An S atom (bonded to 4 F) of intact adsorbed SF4 on amorphous HfO₂ with 6.7 OH groups/nm² (surface coverage 0.84 nm⁻²) was studied in r2SCAN ΔSCF on r2SCAN+rVV10 geometries (remark: its lab check passed, but had no case like this; one small patch, and a learned potential made the glass; less sure, as electrons probably drifted into a level that the hole pulls down; functionals disagree widely), where its core-level S 2p3/2 binding energy (from the vacuum level of the adsorbate-free surface, calibrated to one measured line) equals 174.97 eV.
Within a mean-field microkinetic model on r2SCAN+rVV10//rev-vdW-DF2 (worse than guessing on published processes), the Co(Me-amd)2 + NH₃ thermal ALD process for Co on Co(0001) (doses: 10 Pa for 2 s then 100 Pa for 10 s, with 5 s purges, Me-amd: N,N'-dimethylacetamidinate) (remark: this model missed its lab check; the model has no sink for the precursor's carbon, so any that stays limits growth; no sign that the precursor is stable; the precursor may be bound too weakly, as this method favours another spin; saturation is unsure, as dense layers rebuild the surface) is found to have a highest temperature of the ALD window (scanned from 50 to 400 °C) of 400 °C.
An O atom (bonded to 3 Ga; 2.77 Å from the defect) at interstitial H (charge +1; as a hydroxyl; nearest metals Ga at 2.3 Å, Ga at 2.4 Å, Ga at 2.4 Å, Ga at 2.5 Å and Ga at 2.9 Å) in a-Ga₂O₃ was studied in r²SCAN (remark: such values missed their lab check; a learned potential made the glass), where its quadrupole coupling C_Q of ¹⁷O equals 5.89 MHz and its field-gradient asymmetry η equals 0.50.
OC(O)CCO* dissociation into CC(O)O* and CO* on Ir(100) was studied in RPBE//rev-vdW-DF2 (remark: not checked against measurements), where its reaction energy (each species adsorbed separately) equals -1.17 eV.
SiH₃Cl* → SiH₂Cl* + H* on F-precovered, Si-terminated tetragonal WSi₂(112) (16.9 F/nm²) (1.24 nm² surface supercell) was studied in harmonic transition-state theory on rev-vdW-DF2 (remark: this method missed its lab check on clean surfaces' barriers; the layer has a lower arrangement that the search missed; the barrier may be too high, as the path starts above the reactants' lowest state; the surface itself rearranges; the layer rearranges into a higher form than its reference, and a lower one may exist; may include a further rebuilding of the surface), where its log10 of the reaction probability per collision from the gas (300 °C, if the layer doesn't block it) equals -23.0.
The Ag_{Si} defect in HfSiO₄ (I4₁/amd) (atoms exchanged with reservoirs of the pure elements) was studied in rev-vdW-DF2 with HSE06 band edges (remark: not converged with the cell's size; not checked against measurements), where its formation energy with Fermi level in mid gap equals 10.64 eV and its most stable charge with Fermi level in mid gap equals -2 e.
Within RPBE, Ti diffusion along the Σ17 (530)[001] symmetric tilt grain boundary in bcc Mo (remark: the same calculation in r2SCAN missed its lab check) is found to have a segregation energy from its most stable site in bulk Mo (negative if bound) of 0.09 eV.
Within r²SCAN, the Cr_{Ti} defect in antiferrodistortive TiSrO₃ (charge state +2) (remark: metastable, as the same atoms form a lower defect) is found to have a Bader charge of O (mean over 2 atoms 1.7 Å from the defect's centre) of -1.03 e, a Bader charge of O (mean over 2 atoms 1.8 Å from the defect's centre) of -1.08 e, a Bader charge of O (mean over 2 atoms 2.1 Å from the defect's centre) of -1.25 e, a Bader charge of Sr (one atom 3.3 Å from the defect's centre) of 1.64 e, a Bader charge of Sr (mean over 5 atoms 3.4 Å from the defect's centre) of 1.64 e and a Bader charge of Sr (mean over 2 atoms 3.5 Å from the defect's centre) of 1.64 e.